{"compound": "monoclinic AgBr5", "space_group": "P21/m", "method": "r2SCAN+rVV10", "average electron effective mass [m0]": 1.70}
{"compound": "tetragonal Sr3Cu2Fe2O5Se2", "space_group": "I4/mmm", "method": "r²SCAN", "average electron effective mass [m0]": 21.00}